Relaxed structures from a DFT study of interstitial O near the interface of Al2O3 on Ge(001)

They can include metastable forms and reference structures, such as a clean host or a free molecule. Learned potentials proposed many of the starting structures, and made any amorphous part.

A periodic cell (Al52Ge96H4O91), relaxed in HSE06:
243
Lattice="11.3521 0 0 0 11.3521 0 0.9681 0.4424 29.8057" pbc="T T T"
O 8.523 8.736 0.076
Ge 5 10.565 0.448
Ge 2.049 1.959 0.546
Ge 4.381 4.246 0.487
Ge 7.457 1.429 0.68
Ge 10.598 4.884 0.75
Ge 1.078 6.552 0.819
Ge 7.456 7.444 0.808
Ge 9.866 9.705 0.865
Ge 3.343 0.319 1.911
Ge 5.965 2.946 1.917
Ge 0.301 3.045 1.944
Ge 3.073 5.747 1.975
Ge 5.836 8.796 1.983
Ge 8.841 5.863 2.101
Ge 0.234 8.483 2.074
Ge 8.772 0.076 2.178
Ge 1.75 10.127 3.229
Ge 4.47 7.262 3.344
Ge 10.281 1.558 3.394
Ge 7.335 4.415 3.371
Ge 4.632 1.606 3.507
Ge 1.76 4.317 3.484
Ge 7.338 10.011 3.539
Ge 10.184 7.239 3.623
Ge 0.361 0.14 4.786
Ge 8.798 2.982 4.785
Ge 5.936 5.86 4.788
Ge 3.083 8.692 4.77
Ge 5.984 0.139 4.911
Ge 3.164 2.953 4.919
Ge 0.312 5.758 4.878
Ge 8.771 8.659 4.976
Ge 1.699 7.252 6.246
Ge 4.52 10.061 6.247
Ge 1.733 1.526 6.295
Ge 7.418 1.571 6.279
Ge 4.563 4.435 6.266
Ge 10.215 4.366 6.259
Ge 7.346 7.208 6.309
Ge 10.254 10.113 6.261
Ge 8.841 0.162 7.698
Ge 0.28 2.96 7.677
Ge 5.979 2.997 7.677
Ge 3.131 5.841 7.672
Ge 8.807 5.79 7.681
Ge 0.276 8.652 7.677
Ge 5.936 8.662 7.686
Ge 3.144 11.461 7.701
Ge 4.565 1.553 9.105
Ge 10.24 1.569 9.13
Ge 1.705 4.401 9.09
Ge 7.411 4.38 9.105
Ge 4.535 7.247 9.102
Ge 10.21 7.224 9.114
Ge 1.705 10.057 9.087
Ge 7.388 10.078 9.095
Ge 6.012 0.167 10.544
Ge 3.093 2.94 10.511
Ge 8.807 2.967 10.541
Ge 5.99 5.829 10.464
Ge 11.651 5.816 10.541
Ge 3.098 8.644 10.503
Ge 8.785 8.647 10.532
Ge 11.678 11.495 10.499
Ge 4.564 4.396 11.817
Ge 4.514 10.08 11.871
Ge 10.233 10.115 11.882
Ge 1.69 1.524 12.004
Ge 7.44 1.563 12.021
Ge 10.256 4.348 11.953
Ge 7.352 7.212 11.958
Ge 1.699 7.272 11.977
Ge 5.937 3.046 13.307
Ge 3.177 5.776 13.253
Ge 8.832 5.779 13.328
Ge 5.87 8.666 13.302
Ge 11.626 8.77 13.355
Ge 3.146 11.434 13.388
Ge 8.959 11.514 13.414
Ge 11.554 2.862 13.458
Ge 1.802 4.312 14.638
Ge 7.361 10.091 14.594
Ge 4.652 1.498 14.72
Ge 10.192 7.312 14.688
Ge 7.452 4.326 14.779
Ge 4.476 7.203 14.752
Ge 1.654 10.154 14.915
Ge 10.131 1.62 15.151
Ge 11.774 5.892 15.833
Ge 6.458 0.498 15.967
Ge 6.264 6.061 15.997
Ge 8.551 8.578 16.032
Ge 3.106 2.788 16.101
Ge 2.787 8.357 16.155
Ge 7.934 2.476 16.37
Ge 0.581 0.436 16.558
O 7.456 7.251 16.668
O 1.513 7.061 16.818
H 11.055 5.212 17.012
O 1.773 1.903 17.077
O 6.379 3.125 17.372
O 9.092 9.497 17.381
H 5.955 11.508 17.358
O 3.603 9.113 17.462
O 3.585 3.536 17.64
O 5.793 5.839 17.723
O 8.711 2.325 18.044
O 11.719 10.983 18.065
O 6.48 9.146 18.22
Al 5.262 4.21 18.395
Al 1.853 3.141 18.568
Al 1.007 6.75 18.584
Al 6.601 7.342 18.561
Al 4.784 9.161 18.698
O 1.702 5.083 18.802
Al 7.055 2.385 18.969
O 11.421 3.056 18.969
Al 8.355 9.354 18.99
O 5.802 1.234 19.206
O 1.272 8.32 19.179
O 10.768 6.197 19.323
O 8.152 7.56 19.384
Al 11.704 9.774 19.37
Al 9.874 2.218 19.523
O 5.056 7.664 19.581
O 6.608 3.92 19.724
O 4.376 4.755 19.823
O 10.074 9.151 19.825
O 4.457 10.38 19.93
Al 11.211 4.568 20.022
O 7.726 10.64 20.053
O 2.497 2.999 20.222
Al 6.038 11.261 20.219
O 8.123 1.87 20.333
Al 2.721 4.914 20.325
Al 9.809 7.425 20.316
O 10.28 0.695 20.542
O 9.775 3.727 20.664
O 1.359 10.694 20.685
Al 5.635 4.404 21.128
O 2.973 6.556 21.085
Al 3.093 10.472 21.078
O 1.071 4.952 21.27
Al 4.545 7.477 21.286
Al 8.572 11.652 21.337
Al 11.629 0.443 21.646
Al 8.415 3.103 21.589
O 5.699 6.108 21.66
O 11.191 7.37 21.717
O 8.81 6.956 21.796
Al 2.733 2.384 21.872
Al 1.41 6.592 21.919
O 3.449 0.642 22.01
O 6.295 8.503 22.049
O 3.488 8.987 22.004
O 6.253 11.484 21.997
O 4.573 3.286 22.06
Al 7.11 6.965 22.248
O 0.979 1.892 22.325
O 7.268 4.19 22.322
O 8.827 1.659 22.559
O 8.505 10.329 22.668
Al 10.054 7.095 23.046
Al 4.897 0.562 23.061
Al 6.763 9.848 23.08
O 11.266 10.9 23.151
O 2.591 3.236 23.502
O 1.735 6.669 23.579
Al 4.315 3.424 23.808
O 4.715 7.291 23.843
Al 3.789 9.089 23.751
O 7.44 6.417 23.919
O 5.095 10.323 23.851
Al 0.903 2.701 24.048
Al 9.761 10.243 23.956
Al 7.123 4.569 24.079
O 10.395 5.786 24.23
O 10.009 8.452 24.165
O 4.833 1.79 24.308
Al 8.876 1.828 24.272
O 10.297 2.898 24.408
O 7.381 2.748 24.544
O 5.319 4.723 24.543
O 2.565 10.09 24.629
Al 1.02 10.948 24.567
Al 12.136 5.922 24.727
O 7.103 9.088 24.824
O 3.903 7.824 25.009
O 9.031 11.557 24.977
O 1.293 1.258 25.07
O 0.875 4.237 25.184
Al 7.645 7.444 25.345
Al 9.934 4.394 25.378
Al 4.884 6.296 25.431
O 11.208 10.067 25.58
O 8.154 4.697 25.654
Al 10.716 8.254 25.927
Al 5.176 1.448 26.057
O 12.031 6.994 26.13
O 6.577 11.706 26.156
Al 7.306 3.217 26.295
Al 6.404 9.955 26.27
O 6.318 6.879 26.431
O 9.039 7.626 26.39
Al 3.226 10.166 26.365
O 3.704 0.595 26.471
O 2.738 3.102 26.701
O 3.773 5.847 26.743
Al 8.393 11.658 26.705
Al 2.101 1.449 26.772
O 5.681 2.94 26.815
O 8.518 2.126 26.872
Al 0.892 3.84 26.963
O 10.435 4.052 27.037
O 2.707 8.555 27.022
O 4.858 9.632 26.979
O 1.675 10.99 27.231
Al 2.142 6.849 27.28
O 7.906 9.945 27.306
Al 11.251 10.564 27.434
O 11.915 2.172 27.504
O 10.694 8.897 27.641
O 9.968 11.73 27.574
Al 3.415 4.358 27.656
Al 10.121 2.267 27.756
O 1.74 5.107 27.871
Al 8.968 8.65 27.922
Al 6.372 6.827 28.256
Al 3.873 8.642 28.45
O 6.208 5.206 28.88
O 7.989 7.452 28.885
H 5.527 10.521 28.899
O 2.572 1.362 29.028
O 2.576 7.305 28.988
O 5.255 7.819 29.048
Al 2.116 11.04 29
H 10.98 5.031 29.188
O 11.754 10.771 29.298
O 9.563 2.596 29.409
O 3.933 3.776 29.395
O 3.276 9.93 29.488
O 7.288 0.745 29.706

A periodic cell (Al52Ge96H4O91), relaxed in HSE06:
243
Lattice="11.3521 0 0 0 11.3521 0 0.9681 0.4424 29.8057" pbc="T T T"
O 8.512 8.733 0.076
Ge 5.001 10.568 0.44
Ge 2.049 1.973 0.531
Ge 4.375 4.246 0.469
Ge 7.456 1.429 0.681
Ge 10.597 4.886 0.736
Ge 1.078 6.554 0.799
Ge 7.444 7.438 0.805
Ge 9.855 9.699 0.871
Ge 3.341 0.327 1.898
Ge 5.96 2.948 1.907
Ge 0.298 3.048 1.934
Ge 3.07 5.748 1.961
Ge 5.83 8.797 1.98
Ge 8.838 5.86 2.092
Ge 0.231 8.478 2.069
Ge 8.766 0.074 2.18
Ge 1.748 10.129 3.219
Ge 4.465 7.26 3.339
Ge 10.281 1.558 3.387
Ge 7.333 4.413 3.364
Ge 4.63 1.607 3.5
Ge 1.758 4.318 3.474
Ge 7.334 10.007 3.538
Ge 10.182 7.233 3.618
Ge 0.36 0.14 4.78
Ge 8.796 2.98 4.779
Ge 5.934 5.858 4.782
Ge 3.079 8.691 4.764
Ge 5.98 0.138 4.906
Ge 3.161 2.954 4.911
Ge 0.311 5.755 4.874
Ge 8.77 8.655 4.972
Ge 1.696 7.251 6.242
Ge 4.518 10.06 6.243
Ge 1.732 1.526 6.29
Ge 7.416 1.569 6.274
Ge 4.561 4.433 6.261
Ge 10.213 4.364 6.255
Ge 7.344 7.206 6.305
Ge 10.253 10.111 6.255
Ge 8.84 0.16 7.694
Ge 0.279 2.958 7.674
Ge 5.978 2.994 7.673
Ge 3.129 5.839 7.668
Ge 8.806 5.787 7.678
Ge 0.275 8.651 7.673
Ge 5.936 8.661 7.682
Ge 3.143 11.46 7.697
Ge 4.565 1.55 9.103
Ge 10.24 1.565 9.127
Ge 1.704 4.399 9.088
Ge 7.41 4.377 9.102
Ge 4.535 7.245 9.098
Ge 10.209 7.221 9.112
Ge 1.705 10.055 9.084
Ge 7.388 10.076 9.093
Ge 6.012 0.164 10.543
Ge 3.093 2.938 10.509
Ge 8.807 2.964 10.539
Ge 5.99 5.826 10.461
Ge 11.651 5.813 10.542
Ge 3.099 8.641 10.499
Ge 8.785 8.644 10.531
Ge 11.678 11.492 10.496
Ge 4.565 4.393 11.817
Ge 4.514 10.076 11.87
Ge 10.238 10.109 11.88
Ge 1.69 1.52 12.003
Ge 7.442 1.56 12.02
Ge 10.253 4.345 11.953
Ge 7.351 7.208 11.957
Ge 1.703 7.268 11.976
Ge 5.938 3.044 13.307
Ge 3.181 5.773 13.257
Ge 8.828 5.776 13.329
Ge 5.868 8.662 13.302
Ge 11.631 8.765 13.355
Ge 3.147 11.431 13.389
Ge 8.962 11.508 13.409
Ge 11.556 2.861 13.455
Ge 1.804 4.308 14.639
Ge 7.366 10.083 14.587
Ge 4.656 1.493 14.721
Ge 10.195 7.307 14.685
Ge 7.442 4.329 14.783
Ge 4.48 7.199 14.761
Ge 1.659 10.148 14.921
Ge 10.135 1.614 15.146
Ge 11.771 5.884 15.834
Ge 6.466 0.491 15.961
Ge 6.267 6.066 16.019
Ge 8.549 8.563 16.027
Ge 3.109 2.784 16.102
Ge 2.785 8.346 16.165
Ge 7.939 2.475 16.361
Ge 0.585 0.433 16.558
O 7.479 7.231 16.665
O 1.503 7.057 16.821
H 11.053 5.201 17.013
O 1.778 1.897 17.08
H 5.965 11.481 17.346
O 6.385 3.136 17.363
O 9.077 9.489 17.377
O 3.591 9.067 17.494
O 3.584 3.536 17.642
O 5.784 5.848 17.747
O 8.719 2.323 18.036
O 11.716 10.978 18.063
O 6.454 9.104 18.239
Al 5.262 4.203 18.401
Al 1.86 3.143 18.571
Al 1 6.752 18.588
Al 6.57 7.319 18.639
Al 4.762 9.121 18.739
O 1.705 5.089 18.813
Al 7.067 2.386 18.955
O 11.428 3.054 18.962
Al 8.349 9.333 18.985
O 5.81 1.237 19.173
O 1.267 8.319 19.19
O 10.763 6.192 19.323
O 8.147 7.546 19.406
Al 11.696 9.774 19.372
Al 9.882 2.209 19.515
O 6.618 3.913 19.715
O 5.048 7.661 19.673
O 4.376 4.726 19.839
O 10.068 9.143 19.82
O 4.453 10.393 19.922
Al 11.218 4.566 20.021
O 7.723 10.627 20.035
O 2.491 3.001 20.23
Al 6.041 11.262 20.18
O 8.127 1.865 20.327
Al 2.723 4.921 20.338
Al 9.807 7.42 20.326
O 10.277 0.686 20.535
O 9.788 3.715 20.662
O 1.353 10.701 20.688
Al 5.654 4.37 21.127
O 2.982 6.544 21.128
Al 3.091 10.49 21.064
O 1.067 4.957 21.278
Al 8.549 11.646 21.33
Al 4.559 7.446 21.415
Al 8.438 3.086 21.591
O 5.757 6.067 21.625
Al 11.617 0.443 21.65
O 11.184 7.371 21.707
O 8.808 6.969 21.819
Al 2.724 2.38 21.872
Al 1.406 6.598 21.93
O 3.46 0.654 21.998
O 3.478 9.026 22.024
O 6.29 11.522 21.951
O 4.609 3.233 22.068
O 6.253 8.48 22.124
O 0.978 1.885 22.336
O 7.293 4.156 22.332
Al 7.111 6.951 22.273
O 8.847 1.64 22.557
O 8.494 10.32 22.669
Al 4.946 0.648 23.005
Al 10.067 7.098 23.052
Al 6.761 9.856 23.093
O 11.256 10.906 23.162
O 2.594 3.251 23.488
O 1.669 6.723 23.596
O 4.573 6.935 23.648
Al 3.766 9.275 23.733
Al 4.32 3.416 23.81
O 5.121 10.419 23.824
O 7.425 6.399 23.938
Al 9.751 10.24 23.957
Al 0.906 2.712 24.052
Al 7.14 4.536 24.084
O 10.376 5.782 24.238
O 10.007 8.454 24.172
O 4.829 1.794 24.322
Al 8.888 1.815 24.27
O 10.3 2.895 24.41
O 7.393 2.717 24.557
O 5.362 4.651 24.57
Al 0.993 10.977 24.587
Al 12.113 5.926 24.738
O 4.125 7.867 24.723
O 2.551 10.141 24.664
O 7.092 9.086 24.824
O 9.028 11.55 24.986
O 1.286 1.279 25.088
O 0.875 4.242 25.184
Al 4.892 6.267 25.347
Al 7.64 7.44 25.348
Al 9.929 4.386 25.384
O 11.203 10.07 25.593
O 8.156 4.677 25.661
Al 10.707 8.258 25.934
Al 5.173 1.446 26.065
O 12.009 6.993 26.143
O 6.578 11.708 26.17
Al 7.301 3.204 26.305
Al 6.408 9.957 26.269
O 6.302 6.864 26.406
O 9.03 7.629 26.395
Al 3.21 10.188 26.397
O 3.702 0.604 26.5
O 3.744 5.868 26.65
O 2.739 3.111 26.69
Al 8.392 11.662 26.719
Al 2.102 1.462 26.796
O 5.677 2.932 26.835
O 8.516 2.127 26.9
O 4.851 9.623 26.942
Al 0.897 3.848 26.965
O 10.44 4.056 27.041
O 2.717 8.548 26.983
O 1.665 10.995 27.241
Al 2.139 6.856 27.255
O 7.905 9.945 27.311
Al 11.245 10.562 27.446
O 11.919 2.185 27.523
Al 3.433 4.379 27.615
O 10.688 8.897 27.65
O 9.971 11.734 27.583
Al 10.124 2.273 27.769
O 1.758 5.117 27.859
Al 8.963 8.649 27.93
Al 6.367 6.822 28.229
Al 3.87 8.633 28.425
O 6.184 5.202 28.849
O 7.98 7.444 28.881
H 5.532 10.519 28.893
O 2.57 1.364 29.021
O 2.575 7.312 28.966
O 5.254 7.817 29.022
Al 2.109 11.044 29.008
H 10.979 5.033 29.174
O 11.751 10.768 29.308
O 9.573 2.6 29.424
O 3.929 3.785 29.374
O 3.282 9.93 29.453
O 7.294 0.742 29.699

A periodic cell (Al104Ge192H8O181), relaxed in HSE06:
485
Lattice="11.3521 11.3521 0 -11.3521 11.3521 0 0.9681 0.4424 29.8057" pbc="T T T"
O -2.822 8.74 0.086
O 8.518 8.733 0.064
Ge -6.342 10.556 0.433
Ge 5.005 10.564 0.432
Ge -9.297 13.312 0.509
Ge 2.055 13.32 0.537
Ge -6.975 15.592 0.452
Ge 4.383 15.595 0.49
Ge -0.753 4.883 0.729
Ge -3.893 12.78 0.682
Ge 7.461 12.781 0.667
Ge -0.758 16.234 0.744
Ge 1.082 6.555 0.79
Ge -3.885 7.448 0.823
Ge 7.449 7.438 0.797
Ge 1.074 17.911 0.813
Ge -1.482 9.707 0.876
Ge -1.487 21.052 0.852
Ge 0.307 3.046 1.923
Ge 3.076 5.752 1.948
Ge -8.017 11.654 1.888
Ge 3.34 11.658 1.901
Ge -5.389 14.303 1.907
Ge 5.972 14.295 1.918
Ge 0.301 14.401 1.942
Ge -5.514 8.801 1.987
Ge 5.835 8.8 1.976
Ge 3.073 17.111 1.965
Ge -2.501 5.852 2.097
Ge 0.251 8.481 2.067
Ge -2.515 17.208 2.094
Ge 0.238 19.839 2.072
Ge -2.578 11.43 2.182
Ge 8.776 11.426 2.164
Ge -9.6 10.127 3.223
Ge 1.754 10.126 3.227
Ge -6.883 7.266 3.339
Ge 4.467 7.264 3.329
Ge -1.065 1.557 3.376
Ge -4.015 4.414 3.365
Ge -1.068 12.911 3.39
Ge -4.023 15.766 3.362
Ge 1.762 4.323 3.462
Ge -4.016 10.019 3.54
Ge 7.336 10.019 3.528
Ge -6.729 12.956 3.482
Ge 4.629 12.955 3.494
Ge 1.76 15.679 3.475
Ge -1.163 7.238 3.613
Ge -1.176 18.594 3.614
Ge -2.55 2.981 4.776
Ge -5.414 5.861 4.785
Ge 5.934 5.862 4.781
Ge -8.271 8.693 4.771
Ge 3.084 8.689 4.769
Ge -10.991 11.493 4.781
Ge 0.363 11.491 4.786
Ge -2.556 14.337 4.779
Ge 0.316 5.759 4.871
Ge -5.376 11.502 4.906
Ge 5.981 11.495 4.907
Ge -8.19 14.31 4.903
Ge 3.163 14.311 4.909
Ge 0.308 17.116 4.874
Ge -2.579 8.661 4.968
Ge -2.586 20.017 4.968
Ge -1.135 4.367 6.25
Ge 1.7 7.25 6.241
Ge -6.833 10.068 6.241
Ge 4.521 10.063 6.241
Ge 1.696 18.605 6.241
Ge -4.003 7.213 6.303
Ge -1.098 10.111 6.256
Ge -9.616 12.884 6.283
Ge -3.934 12.927 6.271
Ge 1.737 12.883 6.287
Ge 7.422 12.924 6.269
Ge -1.14 15.722 6.253
Ge -6.79 15.786 6.256
Ge 4.565 15.786 6.259
Ge -4.008 18.565 6.302
Ge -1.1 21.465 6.252
Ge 0.283 2.965 7.674
Ge -2.543 5.79 7.678
Ge 3.135 5.839 7.671
Ge -5.415 8.667 7.683
Ge 0.278 8.653 7.676
Ge 5.935 8.664 7.686
Ge -8.209 11.467 7.7
Ge -2.513 11.516 7.695
Ge 3.145 11.463 7.7
Ge 8.84 11.515 7.696
Ge 0.281 14.317 7.675
Ge 5.981 14.348 7.674
Ge -5.373 14.351 7.675
Ge -2.547 17.145 7.679
Ge 3.132 17.192 7.67
Ge 0.275 20.008 7.676
Ge -1.111 1.572 9.124
Ge -3.94 4.382 9.101
Ge 1.707 4.405 9.086
Ge -1.141 7.225 9.11
Ge 4.533 7.249 9.102
Ge -6.818 7.251 9.098
Ge -3.965 10.082 9.091
Ge 1.703 10.059 9.087
Ge 7.387 10.08 9.091
Ge -6.787 12.909 9.102
Ge -1.112 12.924 9.126
Ge 4.567 12.905 9.101
Ge -3.943 15.736 9.104
Ge 1.705 15.756 9.086
Ge -1.145 18.579 9.11
Ge 1.702 21.414 9.086
Ge 3.097 2.947 10.515
Ge 0.304 5.821 10.543
Ge 5.987 5.83 10.47
Ge 3.095 8.645 10.509
Ge -2.567 8.65 10.532
Ge 8.781 8.65 10.535
Ge -5.343 11.521 10.547
Ge 0.323 11.497 10.503
Ge 6.009 11.517 10.547
Ge 11.675 11.5 10.503
Ge -2.545 14.322 10.546
Ge 3.097 14.295 10.511
Ge 8.809 14.321 10.543
Ge 0.299 17.173 10.542
Ge 5.988 17.181 10.465
Ge 3.095 19.999 10.506
Ge 4.566 4.397 11.826
Ge 4.566 15.747 11.819
Ge -1.09 4.353 11.948
Ge -6.841 10.084 11.872
Ge -1.122 10.116 11.883
Ge 4.511 10.081 11.876
Ge 10.229 10.117 11.879
Ge 1.692 1.529 12.003
Ge -4.002 7.217 11.955
Ge 7.349 7.218 11.962
Ge 1.699 7.272 11.987
Ge -3.913 12.916 12.023
Ge 1.693 12.879 12.002
Ge 7.441 12.912 12.018
Ge -1.094 15.707 11.952
Ge 1.697 18.625 11.98
Ge -2.516 5.785 13.323
Ge 3.182 5.776 13.269
Ge -5.49 8.665 13.305
Ge 5.86 8.664 13.313
Ge -5.412 14.405 13.32
Ge 5.942 14.401 13.312
Ge -2.518 17.138 13.333
Ge 3.179 17.124 13.258
Ge 0.27 8.777 13.364
Ge -8.211 11.435 13.397
Ge 3.142 11.432 13.4
Ge -2.399 11.508 13.422
Ge 8.954 11.508 13.421
Ge 0.269 20.13 13.357
Ge 0.211 2.878 13.463
Ge 0.21 14.228 13.46
Ge -4.005 10.093 14.598
Ge 7.35 10.093 14.596
Ge 1.803 15.668 14.649
Ge 1.802 4.319 14.654
Ge -1.168 7.317 14.689
Ge -6.703 12.853 14.722
Ge 4.655 12.85 14.721
Ge -1.167 18.677 14.689
Ge 4.481 7.2 14.774
Ge -3.894 15.687 14.791
Ge 7.469 15.677 14.777
Ge 4.478 18.552 14.756
Ge 1.653 10.15 14.928
Ge 1.648 21.507 14.92
Ge -1.222 12.984 15.142
Ge 10.13 12.983 15.142
Ge 0.411 5.895 15.84
Ge 0.416 17.252 15.829
Ge -5.083 6.053 15.996
Ge 6.276 6.069 16.028
Ge -2.808 8.58 16.037
Ge 8.54 8.579 16.041
Ge -4.907 11.845 15.975
Ge 6.45 11.844 15.979
Ge -8.248 14.143 16.115
Ge 3.109 14.142 16.11
Ge 2.782 8.351 16.175
Ge 2.784 19.708 16.157
Ge -3.428 13.824 16.383
Ge 7.93 13.826 16.387
Ge 0.579 0.443 16.571
Ge 0.579 11.791 16.57
O -3.896 7.246 16.675
O 7.475 7.245 16.679
O 1.494 7.064 16.831
O 1.506 18.415 16.82
H -0.31 5.209 17.016
H -0.305 16.571 17.01
O 1.771 1.909 17.096
O 1.777 13.255 17.09
H 5.925 11.454 17.346
O -2.256 9.49 17.386
O 9.074 9.501 17.389
H -5.421 11.479 17.354
O -4.967 14.48 17.374
O 6.396 14.5 17.375
O -7.757 9.107 17.468
O 3.581 9.075 17.507
O 3.589 14.89 17.649
O 3.588 3.541 17.651
O 5.785 17.193 17.721
O 5.791 5.85 17.755
O 0.359 10.991 18.078
O -2.641 13.659 18.052
O 8.717 13.68 18.055
O 0.356 22.344 18.076
O -4.872 9.145 18.211
O 6.451 9.116 18.248
Al -6.092 15.56 18.408
Al 5.257 15.569 18.402
Al -4.747 7.342 18.549
Al 1.852 3.152 18.583
Al 0.992 6.754 18.597
Al 6.567 7.33 18.645
Al 1.85 14.494 18.572
Al 0.992 18.103 18.583
Al 4.759 9.134 18.747
Al -6.566 9.16 18.693
O 1.702 5.093 18.82
O 1.693 16.436 18.802
O 0.067 3.062 18.984
Al 8.346 9.347 18.997
Al -2.997 9.352 18.992
Al -4.295 13.729 18.975
Al 7.063 13.761 18.975
O 0.067 14.405 18.97
O 1.258 8.321 19.201
O -5.553 12.584 19.202
O 5.802 12.615 19.187
O 1.263 19.671 19.179
O -0.598 6.196 19.329
O -0.595 17.547 19.33
O -3.207 7.56 19.391
Al 0.341 9.779 19.384
O -3.21 18.911 19.413
Al 0.345 21.126 19.375
Al -1.476 13.559 19.525
Al 9.875 13.573 19.54
O -6.287 7.663 19.577
O 5.044 7.673 19.679
O -4.741 15.263 19.72
O 6.604 15.292 19.732
O 4.373 4.742 19.84
O -1.289 9.152 19.836
O 4.368 16.11 19.833
O -1.285 20.501 19.828
O -6.896 10.375 19.929
O 4.453 10.41 19.926
Al -0.145 4.575 20.036
O 7.719 10.646 20.042
Al -0.145 15.919 20.024
O -3.635 10.632 20.054
O 2.493 3.005 20.235
Al -5.32 11.261 20.216
Al 6.038 11.282 20.186
O 2.489 14.361 20.228
Al 2.722 4.925 20.347
Al -1.56 7.424 20.33
O -3.232 13.212 20.344
O 8.118 13.239 20.343
Al 2.71 16.275 20.325
Al -1.549 18.779 20.329
O -1.076 12.036 20.543
O 10.268 12.05 20.557
O -1.579 3.734 20.681
O 1.355 10.707 20.696
O -1.571 15.065 20.67
O 1.359 22.038 20.691
O 2.974 6.554 21.13
Al -8.257 10.457 21.087
Al 3.094 10.505 21.071
Al -5.703 15.732 21.13
Al 5.625 15.763 21.138
O 2.962 17.916 21.083
O 1.064 4.962 21.284
Al -2.791 11.639 21.341
Al 8.538 11.667 21.346
O 1.064 16.312 21.273
Al 4.536 18.838 21.269
Al 4.551 7.451 21.421
O 5.76 6.078 21.62
Al 11.625 11.788 21.649
Al -2.918 14.434 21.604
Al 8.412 14.468 21.604
O -0.19 7.364 21.709
Al 0.265 11.797 21.659
O 5.653 17.46 21.701
O -0.168 18.728 21.718
O -2.575 6.971 21.823
O -2.548 18.324 21.818
Al 2.736 2.372 21.872
Al 1.395 6.606 21.93
Al 2.716 13.748 21.876
Al 1.404 17.954 21.924
O -7.842 8.975 22.006
O 3.483 9.04 22.027
O -5.093 11.487 21.99
O 6.291 11.543 21.957
O -7.902 11.983 22.012
O 3.461 12.026 22.003
O -5.116 8.486 22.11
O 6.254 8.495 22.135
O -6.759 14.608 22.062
O 4.585 14.622 22.073
O 0.979 1.884 22.325
Al -4.277 6.958 22.282
Al 7.108 6.963 22.275
O 0.974 13.243 22.338
O -4.062 15.511 22.336
O 7.266 15.563 22.332
O -2.503 12.989 22.567
O 8.814 13.021 22.571
O -2.857 10.316 22.673
O 8.498 10.336 22.675
Al 4.946 12.03 23.012
Al -1.305 7.096 23.054
Al -4.596 9.846 23.103
Al 6.764 9.873 23.099
Al -6.447 11.916 23.056
Al -1.295 18.452 23.054
O -0.099 10.908 23.168
O 11.279 10.882 23.151
O 2.601 3.225 23.496
O 2.573 14.622 23.491
O 1.661 6.731 23.595
O 4.566 6.933 23.636
O 1.713 18.043 23.586
Al 3.774 9.293 23.734
Al -7.504 9.048 23.762
O 5.123 10.446 23.831
Al -7.025 14.751 23.808
Al 4.293 14.818 23.816
O -6.241 10.347 23.865
O -3.928 17.757 23.938
Al 0.914 2.683 24.046
O -3.964 6.427 23.953
Al -1.606 10.234 23.965
Al 9.767 10.248 23.959
Al 0.894 14.068 24.056
Al -4.211 15.89 24.086
Al 7.107 15.93 24.093
O -0.983 5.775 24.233
O -1.337 8.45 24.176
O -0.966 17.14 24.236
O -1.357 19.807 24.171
O -6.517 13.125 24.317
Al -2.464 13.167 24.279
O 4.822 13.192 24.319
Al 8.869 13.182 24.284
O -1.054 2.885 24.422
O -1.053 14.252 24.412
O 4.423 18.934 24.396
O 7.37 14.108 24.55
O 5.3 16.122 24.53
O -8.765 10.009 24.639
Al 0.99 10.98 24.592
O -3.959 14.07 24.561
O -5.989 15.998 24.566
Al 1.049 22.258 24.559
Al 0.757 5.918 24.73
O 4.142 7.876 24.709
O 2.552 10.15 24.664
Al 0.775 17.281 24.732
O -4.212 9.099 24.832
O 7.086 9.097 24.825
O 1.321 1.225 25.05
O -2.317 11.551 24.994
O 9.024 11.555 24.98
O 1.284 12.637 25.09
O 0.88 4.231 25.167
O 0.866 15.599 25.193
Al 4.893 6.266 25.335
Al 7.636 7.451 25.346
Al -1.426 4.385 25.382
Al -3.712 7.448 25.373
Al -1.418 15.745 25.387
Al 4.895 17.685 25.45
O -0.145 10.069 25.599
O -0.142 21.413 25.573
O -3.201 4.698 25.662
O -3.194 16.031 25.66
Al -0.636 8.255 25.938
Al -0.648 19.606 25.928
O 0.659 6.979 26.142
Al -6.174 12.787 26.062
Al 5.17 12.82 26.058
O 0.663 18.346 26.137
O -4.767 11.704 26.177
O 6.574 11.724 26.166
Al -4.929 9.953 26.266
Al 6.402 9.972 26.266
Al -4.052 14.558 26.306
Al 7.305 14.575 26.305
O 6.299 6.866 26.398
O -2.308 7.627 26.404
Al -8.109 10.142 26.362
Al 3.209 10.194 26.396
O -2.326 18.983 26.393
O -5.014 6.874 26.475
O -7.638 11.92 26.473
O 3.705 11.968 26.492
O 3.746 5.86 26.633
O 2.752 3.086 26.664
Al -2.955 11.661 26.726
Al 8.392 11.663 26.709
O 2.74 14.475 26.696
O 3.758 17.237 26.733
Al -9.239 12.784 26.758
Al 2.104 12.822 26.797
O -5.68 14.28 26.83
O 5.678 14.313 26.82
Al 0.909 3.833 26.945
O -6.475 9.592 26.947
O 4.849 9.631 26.938
O -2.838 13.479 26.903
O 8.526 13.484 26.863
O -0.902 4.052 27.034
O 2.72 8.543 26.971
Al 0.89 15.204 26.973
O -0.918 15.409 27.046
O 2.75 19.867 26.973
Al 2.145 6.843 27.244
O -9.674 10.967 27.216
O 1.671 10.999 27.241
O -3.436 9.946 27.32
O 7.9 9.952 27.306
Al 2.132 18.204 27.275
Al -0.102 10.563 27.449
Al -0.101 21.916 27.424
O 0.571 2.162 27.473
O 0.568 13.54 27.526
Al 3.448 4.356 27.588
O -1.375 11.737 27.586
O 9.97 11.731 27.571
Al 3.421 15.732 27.647
O -0.665 20.254 27.636
O -0.65 8.896 27.657
Al 10.132 13.62 27.745
O 1.774 5.094 27.845
Al -1.228 13.626 27.771
Al -2.377 8.649 27.936
Al 8.961 8.656 27.925
O 1.744 16.469 27.877
Al 6.366 6.823 28.22
Al -4.966 6.826 28.283
Al 3.867 8.629 28.416
Al 3.881 19.973 28.432
O -5.169 16.552 28.832
O -3.356 7.457 28.904
H -5.799 10.505 28.882
H 5.534 10.518 28.884
O 6.221 16.552 28.892
O -3.375 18.803 28.874
O 2.571 7.308 28.955
O 5.251 7.815 29.013
Al -9.232 11.034 28.981
Al 2.116 11.05 29.007
O -8.784 12.712 28.996
O 2.577 12.723 29.017
O 2.547 18.685 28.98
O -6.105 7.801 29.068
H -0.37 5.04 29.164
H -0.378 16.381 29.183
O 0.406 10.779 29.31
O 0.407 22.118 29.288
O 3.942 3.769 29.354
O -8.056 9.933 29.444
O 3.284 9.93 29.444
O 9.567 13.949 29.396
O -1.78 13.955 29.424
O 3.937 15.136 29.384
O -4.06 12.098 29.699
O 7.285 12.104 29.689
